DFT results

SiO2 on (111)-oriented Si, O atom (bonded to 2 Si at 1.60 to 1.72 Å with an angle of 129°; 2.3 Å from the defect's centre; 1.0 Å into the amorphous SiO2 from the interface) at interstitial H (charge -1; 0.5 Å into the amorphous SiO2 from the interface) in a stack by PBEsol ΔSCF on HSE06 geometries (remark: atoms' shifts narrowly missed their lab check; one small model of the interface) => O 1s binding energy shift with respect to the same atom without the defect -1.08 eV, initial-state O 1s binding energy shift relative to the same atom in the defect-free structure -0.91 eV, core-hole screening contribution to the O 1s shift with respect to the same atom in the absence of the defect -0.17 eV
reaction 3/2 Mo3Si(s) + MoF6(g) → 11/2 Mo(s) + 3/2 SiF4(g) by RPBE//rev-vdW-DF2 (remark: this method missed its lab check, putting depositions too far uphill) => ΔE_rxn (electronic) -3.94 eV, Gibbs free energy change at 200 °C for gaseous reactants and products each at 1 bar -4.26 eV, Gibbs free energy change at 300 °C for gaseous reactants and products each at 1 bar -4.34 eV, Gibbs free energy change at 400 °C for gaseous reactants and products each at 1 bar -4.40 eV
SiH2Cl2 adsorbed on bare Rh(111), coverage 1.01 per nm², reacted: split into SiCl2 (on Rh) and 2 × H (on Rh), 2 Si-H bonds opened by r2SCAN+rVV10 (remark: this method missed its lab check) => adsorption energy with surface reaction, referenced to the gas-phase molecule (exothermic negative) -3.51 eV
a-SiN:H with 20 at.% H (Si44N62H26 model), one He atom, at the diffusion-path bottleneck for a single cell, surrounding ring of 6 Si and 6 N, nearest atom of the undisturbed glass 1.65 Å from the centre, closest gas–glass pair He–H at 1.76 Å by r2SCAN on r2SCAN+rVV10 geometries (remark: not checked against measurements; the glass is a bond-switching model) => permeation barrier (highest point on the lowest-barrier path through the glass, relative to the free gas) 1.08 eV, activation energy for diffusion, from the most stable site to the top of the easiest path through the glass 0.99 eV
amorphous Si3N4 surface with 4.3 NH2 nm⁻² and 4.3 NH nm⁻², reaction Ru(tmm)(CO)3 → Ru(tmm)(CO)2* + CO (Ru(tmm)(CO)3 = tricarbonyl(trimethylenemethane)ruthenium) at a full inhibitor layer of acetic acid (bound by AcOH + NH2* → C2H3O2* + NH3; 4.3 per nm²), less one molecule per cell,, surface cell area 1.16 nm², p = 10 Pa by transition-state theory on r2SCAN+rVV10 (remark: not checked against measurements; its edge-sharing tetrahedra may be unusually reactive; one patch of a glass that a learned potential made; the slab has a lower form; with estimated vibrations) => Arrhenius E_a of the reaction from the adsorbed state at 250 °C 1.69 eV, log10 of the frequency factor for reaction of the adsorbed molecule in s⁻¹ at 250 °C 13.5, log10 of the first-order rate constant for reaction of the adsorbed species, in s⁻¹, at 250 °C -2.8, log10 k_r (reverse reaction, k_r in s⁻¹) at 250 °C 8.3, log10 of the reactive uptake coefficient at 250 °C -14.7
α-SnO (P4/nmm), Cd on Sn's site by HSE06 => minimum Cd–O interatomic distance in charge state 0 2.31 Å, Cd displacement from the ideal lattice site, charge state 0 0.09 Å
gas-phase reaction ZnH(OMe) → ZnH2 + HCHO by transition-state theory on r2SCAN-D4//PBE0-D3(BJ) (remark: not checked against measurements) => log10 k_uni (s⁻¹) in the high-pressure limit at 200 °C -2.9, log10 k_uni (s⁻¹) in the high-pressure limit at 300 °C 0.0, log10 k_uni (s⁻¹) in the high-pressure limit at 400 °C 1.9
amorphous In-Ga-Zn oxide (In:Ga:Zn = 4:2:3), O atom (bonded to 1 In and 2 Ga; 3.50 Å from the defect) at an O vacancy holding two H (charge +2; as one H on metal and a hydroxyl; the missing O was bonded to 2 In and 2 Ga; nearest metals Ga at 1.8 Å, Ga at 2.2 Å, In at 2.4 Å, In at 2.5 Å and Zn at 3.5 Å) by r2SCAN (remark: not checked against measurements; a learned potential made the glass; without the cell's charged background, about 0.2 eV higher per unit of positive charge; with the core hole its sign may differ) => initial-state oxygen 1s core-electron binding energy minus its mean value in the film without defects 0.27 eV, initial-state chemical shift of the O 1s XPS binding energy from the same atom's defect-free value 0.17 eV